Simulation summary

With PBEsol, we obtain for MnBeGeSiAs4 (space group I-4) a ΔH_f of 0.0 eV atom⁻¹. Calculations on SrCaAuSb (space group F-43m) (with the lattice vectors of SrCaAuBi) with r2SCAN yield an average nearest-neighbor distance of 3.371 Å and a ⟨d⟩ from the Sb site to its 8 NNs of 3.371 Å. With N12, we obtain for GaAl3P2Bi2 (space group R3m) a B_0 of 56 GPa. With MACE-MPA-0 (machine-learned potential), we obtain for Zn2Cd2SSeTe2 (space group Fmm2) an average volume per atom of 29 Å^3/atom. Calculations on ScAu5 (space group F-43m) with r2SCAN yield a D(E) averaged from about 0.2 eV below to about 0.2 eV above E_F of 0.560 states/eV per atom. With r2SCAN+SOC, we obtain for Au2AgZn4 (space group R-3m) a ΔH_f of -0.2 eV atom⁻¹. With r2SCAN+SOC, we obtain for SrLaAgSeTe2 (space group Cmcm) a ΔH_f of -1.6 eV atom⁻¹. With HISS, we obtain for ordered Sn0.4Si0.6 (space group Imm2) (remark: doubtful) a calculated band-gap energy of 0.4 eV. Calculations on Hf4PtPd (space group P4/mmm) (+2.4% [001] uniaxial strain) with PBEsol (remark: doubtful) yield a strain energy of 2.940 meV/atom. Calculations on Y2TiAl9 (space group P-3m1) with PBEsol yield a D(E) averaged from about 0.4 eV below to about 0.4 eV above E_F of 0.341 states/eV per atom, a shear modulus (VRH average) of 67.16 GPa, a Hill Young's modulus E_H of 161.0 GPa, a frequency of the highest optical mode at Γ in the computed cell of 333.6 cm^-1, an E_mix (ref. YAl3 and TiAl3, both Pm-3m) of 18.80 meV/atom and a Poisson's ratio ν_H in the Hill approximation of 0.199. With HSE06, we obtain for TaWO4 (space group P-42_1m) (remark: doubtful: it includes the strain energy of another functional's geometry) a ΔH_f of -2.2 eV atom⁻¹. Calculations on KAgF2 (space group R-3m) with DD-r2SCANH yield a calculated E_g^dir of 7.922 eV.